Computed values

Within SG4, tetragonal ordered PbMgS0.5Se1.5 in P4mm (+1.5% biaxial strain parallel to (110)) (remark: doubtful) is found to have an electron effective mass of 0.29 mₑ.

Within r2SCAN meta-GGA, trigonal cesium mercury gallium fluoride (CsHgGaF6) in P312 ([11-20]–[1-100] shear strain: +4.5%) is found to have an electron effective mass of 0.79 mₑ.

Within r²SCAN+D4, monoclinic C4H4N8 in P21/c (at p = 4 GPa) is found to have an electron effective mass of 1.33 mₑ.

Within DFT (PBEsol), SrBi2SnO6 in R3 (-0.8% biaxial strain in the (10-10) plane) (remark: doubtful) is found to have an electron effective mass of 1.12 mₑ.

Within DFT (PBEsol), tetragonal AlKSiO4 in I-4 ((001) in-plane biaxial strain of -1.5%, no out-of-plane cell relaxation) is found to have an electron effective mass of 0.50 mₑ.

Li2MgSnSe4 in I-4 was studied in HSE06 hybrid DFT, where its electron effective mass equals 0.32 mₑ.

Within DFT (PBEsol), Na6Si2O7 in P2/c (+2% biaxial strain in the (001) plane, other dimensions held) is found to have an electron effective mass of 0.46 mₑ.

rhombohedral TiSeHBr in R3m was studied in rev-vdW-DF2, where its electron effective mass equals 1.15 mₑ.

LaYO3 in P-6m2 (-0.8% biaxial strain in the (0001) plane) was studied in DFT (PBEsol), where its electron effective mass equals 0.52 mₑ.

HfS3 in P21/m (-3% uniaxial strain along [100]) was studied in HSE06+D3, where its electron effective mass equals 0.60 mₑ.

Within DFT (PBEsol), trigonal Zn4Cd2S3Se3 in P3m1 is found to have an electron effective mass of 0.10 mₑ.

Within MGGAC, monoclinic BiSr2SbO4BrCl in Pm (at p = 2 GPa) is found to have an electron effective mass of 0.91 mₑ.

Within DFT (PBEsol), triclinic lead gold fluoride (PbAuF5) in P-1 (remark: doubtful) is found to have an electron effective mass of 0.76 mₑ.

monoclinic SbAs3S4Te2 in Cm was studied in DFT (PBEsol) (remark: doubtful), where its electron effective mass equals 0.74 mₑ.

Within r²SCAN+D3(BJ), monoclinic ordered AlP0.6As0.4 in C2 (remark: doubtful) is found to have an electron effective mass of 0.32 mₑ.

monoclinic ordered In0.75Ga0.25VO4 in C2 was studied in r2SCAN meta-GGA (remark: doubtful), where its electron effective mass equals 2.60 mₑ.

trigonal calcium magnesium arsenide (CaMg5As4) in P-3m1 was studied in mBJ, where its electron effective mass equals 0.44 mₑ.

rhombohedral ordered Sc0.25Al0.75N in R3m (-0.75% biaxial strain parallel to (11-20)) was studied in AK13, where its electron effective mass equals 1.83 mₑ.

orthorhombic CI2Se4 in Pna21 was studied in rVV10 (remark: doubtful: it relaxed to a cell whose proportions differ from the given one's by over 8%), where its electron effective mass equals 0.44 mₑ.

Within DFT (PBEsol), BaGeS2O8 in R-3m (remark: doubtful) is found to have an electron effective mass of 1.25 mₑ.

Within DFT-LDA, trigonal Ca2AsI in P3m1 ([0001]–[1-100] shear strain: +3.38%) (remark: doubtful) is found to have an electron effective mass of 0.69 mₑ.

Within DFT (PBEsol), orthorhombic ordered Ba0.5Ca0.5TiO3 in Amm2 is found to have an electron effective mass of 0.67 mₑ.

Within r2SCAN meta-GGA, tetragonal AlSr2BaO4F in I4/mcm (-1.6% biaxial strain parallel to (110)) is found to have an electron effective mass of 1.11 mₑ.

Ga3AlAs4 in Cm was studied in DFT-LDA, where its electron effective mass equals 0.05 mₑ.

Within r2SCAN meta-GGA, Sn4SO7 in R3 is found to have an electron effective mass of 0.13 mₑ.

Within DFT (PBEsol), monoclinic ordered Ba0.5Sr0.5O2 in C2/m (remark: doubtful) is found to have an electron effective mass of 0.66 mₑ.

Within rev-vdW-DF2, orthorhombic ordered Mo0.25W0.75S2 in Imm2 (-1% [100] uniaxial strain) (remark: doubtful) is found to have an electron effective mass of 0.56 mₑ.

Within DFT (PBEsol), tetragonal rubidium technetium oxide (Rb3TcO4) in I-42m (-2% [100] uniaxial strain) is found to have an electron effective mass of 1.45 mₑ.

Within SCAN, cubic rubidium tantalum sulfide (Rb3TaS4) in I-43m (constrained to the Rb3TaSe4 lattice) is found to have an electron effective mass of 0.93 mₑ.

Within r2SCAN meta-GGA, orthorhombic ordered Cs2AgAs0.5P0.5 in Amm2 (remark: doubtful) is found to have an electron effective mass of 0.40 mₑ.

Within DFT (PBEsol), rhombohedral AlYB2O6 in R-3 is found to have an electron effective mass of 1.40 mₑ.

trigonal lead cadmium beryllium sulfide (Pb2CdBeS4) in P3m1 (constrained to the Pb2CdBeSe4 lattice) was studied in DFT (PBEsol), where its electron effective mass equals 0.93 mₑ.